Simulation summary

1. gas-phase reaction FeCl2 → FeCl + Cl: PBE0-D3(BJ) Fe-Cl distance to the leaving ligand in the reactant 2.129 Å, total Wiberg-Mayer bond order to the leaving ligand 0.65, relaxed force constant of the bond that breaks 245 N/m, Bader charge on the leaving ligand in the reactant -0.63 e, electronic dissociation energy to unrelaxed fragments 476 kJ/mol